According to revTPSS, monoclinic Pt4B3 [C2/c, monoclinic] has a N(E) within ~0.4 eV of EF of 0.235 states/eV per atom.

At the PBEsol level, δ-TaN [Fm-3m] shows a N(E) within ~0.4 eV of EF of 0.401 states/eV per atom.

According to PBEsol, hexagonal Ag10YK [P6/mmm, hexagonal] (-1.6% strain applied along the [1-100] axis) has a N(E) within ~0.4 eV of EF of 0.410 states/eV per atom, a strain energy of 1.187 meV/atom and a uniaxial stress σ (positive in tension) of -1.195 GPa.

At the PBEsol level, monoclinic ordered W0.6Mo0.4Si2 [C2/m, monoclinic] shows a N(E) within ~0.4 eV of EF of 0.126 states/eV per atom.

At the r2SCAN+D3(BJ) level, cubic Te [Pm-3m, cubic] shows a N(E) within ~0.4 eV of EF of 0.552 states/eV per atom and a relative energy E_rel (reference: P3121 structure) of 63.48 meV/atom.

At the PBEsol level, monoclinic Ni5S8 [C2/m, monoclinic] (biaxial ε∥ = -1%, (001) plane) shows a N(E) within ~0.4 eV of EF of 0.574 states/eV per atom.

According to PBE+D3(BJ), trigonal Mo2WTaSe8 [P3m1, trigonal] has a N(E) within ~0.4 eV of EF of 0.201 states/eV per atom.

According to PBE, Ruddlesden-Popper Fe2Sr3O6 (biaxial ε∥ = -1.2%, (110) plane) (remark: doubtful) has a N(E) within ~0.4 eV of EF of 0.343 states/eV per atom and a spin polarization near EF of -56.33 %.